| formula | method | remark | result | measured |
|---|---|---|---|---|
| gold(111) contact to tin dioxide (110), fit 4 | r2SCAN+rVV10 with HSE06 band edges | this method failed a lab check: a barrier's change between two metals on one substrate | electron barrier -0.0578 eV; hole barrier 2.91 eV | Au on SnO2: Schottky barrier for electrons = 0.98 eV (298 K, photoresponse) |
| nickel germanide on top of germanium(111) | r2SCAN with HSE06 band edges | - | electron barrier 0.657 eV; hole barrier -0.00464 eV | NiGe on Ge: Schottky barrier for electrons = 0.51 eV (single crystal, (100) face, n-type, P incorporated at interface, current-voltage), Schottky barrier for holes = 0.1 eV (film, 298 K, no sulfur segregation, approximate, I-V thermionic emission) |
| platinum(001) on tin dioxide (100) (rutile structure) | r2SCAN+rVV10 with HSE06 band edges | - | electron barrier 0.0640 eV | - |
| Fm-3m ZrN(100) on Cmcm CaSO4(010) | r2SCAN+rVV10 with HSE06 band edges | this method failed a lab check: a barrier's change between two metals on one substrate | electron barrier 1.71 eV; hole barrier 6.50 eV | - |
| P63/mmc V2AlC(0001) on I4/mmm Ba2SnO4(001) | r2SCAN+rVV10 with HSE06 band edges | this method failed a lab check: a barrier's change between two metals on one substrate | electron barrier 0.481 eV; hole barrier 3.94 eV | - |
| LiGa(110) contact to zinc tin antimonide (110) | r2SCAN+rVV10 with HSE06 band edges | this method failed a lab check: a barrier's change between two metals on one substrate | electron barrier -0.0475 eV; hole barrier 0.410 eV | - |
| P63/mmc Ta2AlC(0001) on I-42d CuGaSe2(110) | r2SCAN+rVV10 with HSE06 band edges | this method failed a lab check: a barrier's change between two metals on one substrate | electron barrier 0.0231 eV; hole barrier 1.34 eV | - |
| palladium(100) contact to tin diselenide (0001) | r2SCAN+rVV10 with HSE06 band edges | this method failed a lab check: a barrier's change between two metals on one substrate | electron barrier 0.164 eV; hole barrier 1.10 eV | - |
| BaAg5(11-21) contact to beryllium sulfide (110) | r2SCAN+rVV10 with HSE06 band edges | this method failed a lab check: a barrier's change between two metals on one substrate | electron barrier 1.50 eV; hole barrier 2.58 eV | - |
| yttrium monosilicide (010) contact to Cu2HgSiS4(010) | r2SCAN+rVV10 with HSE06 band edges | this method failed a lab check: a barrier's change between two metals on one substrate | electron barrier 0.449 eV; hole barrier 1.19 eV | - |
| dicobalt silicide on top of Ga2AsP(110) | r2SCAN with HSE06 band edges | this method failed a lab check: a barrier's change between two contacts on one III–V crystal; this method failed a lab check: a barrier's change between two nitrides or other such compounds on Si or Ge | electron barrier 0.865 eV; hole barrier 0.943 eV | - |
| ruthenium aluminide (100) contact to AgCu2PS4(010) | r2SCAN+rVV10 with HSE06 band edges | this method failed a lab check: a barrier's change between two metals on one substrate | electron barrier 1.61 eV; hole barrier 0.883 eV | - |
| sodium(110) contact to YCuS2(100) | r2SCAN+rVV10 with HSE06 band edges | this method failed a lab check: a barrier's change between two metals on one substrate | electron barrier 0.181 eV; hole barrier 2.47 eV | - |
| titanium digermanide on top of cadmium selenide (000-1) | r2SCAN with HSE06 band edges | this method failed a lab check: a barrier's change between two contacts on one III–V crystal; this method failed a lab check: a barrier's change between two nitrides or other such compounds on Si or Ge | electron barrier 0.312 eV; hole barrier 1.10 eV | - |
| calcium(111) contact to magnesium bromide (0001) | r2SCAN+rVV10 with HSE06 band edges | this method failed a lab check: a barrier's change between two metals on one substrate | electron barrier -0.0808 eV; hole barrier 5.54 eV | - |
| gold(100) contact to YNiBi(100) | r2SCAN+rVV10 with HSE06 band edges | this method failed a lab check: a barrier's change between two metals on one substrate | electron barrier 0.217 eV; hole barrier 0.00204 eV | - |
| NbPd3(001) contact to lithium zinc phosphide (110) | r2SCAN+rVV10 with HSE06 band edges | this method failed a lab check: a barrier's change between two metals on one substrate | electron barrier 0.765 eV; hole barrier 1.09 eV | - |
| V3Sn(111) contact to hexagonal cadmium sulfide (10-10), fit 2 | r2SCAN+rVV10 with HSE06 band edges | this method failed a lab check: a barrier's change between two metals on one substrate | electron barrier 0.0902 eV; hole barrier 2.10 eV | - |
| aluminum(111) contact to K2PtS2(001) | r2SCAN+rVV10 with HSE06 band edges | this method failed a lab check: a barrier's change between two metals on one substrate | electron barrier 1.85 eV; hole barrier 0.559 eV | - |
| palladium silicide on top of cadmium sulfide (000-1) | r2SCAN with HSE06 band edges | this method failed a lab check: a barrier's change between two contacts on one III–V crystal; this method failed a lab check: a barrier's change between two nitrides or other such compounds on Si or Ge | electron barrier 0.888 eV; hole barrier 1.28 eV | - |
| chromium(100) contact to silver indium telluride (001) | r2SCAN+rVV10 with HSE06 band edges | this method failed a lab check: a barrier's change between two metals on one substrate | electron barrier 0.423 eV; hole barrier 0.374 eV | - |
| molybdenum on top of zinc telluride (110) | r2SCAN with HSE06 band edges | this method failed a lab check: a barrier's change between two contacts on one III–V crystal; this method failed a lab check: a barrier's change between two nitrides or other such compounds on Si or Ge | electron barrier 0.968 eV; hole barrier 0.991 eV | - |
| Au(001) on SrO-ended SrTiO3(001) (cubic perovskite structure) | r2SCAN+rVV10 with HSE06 band edges | - | electron barrier 1.85 eV | - |
| Mo(110) on LiCl(001) (rock salt structure) | r2SCAN+rVV10 with HSE06 band edges | - | electron barrier 3.18 eV | - |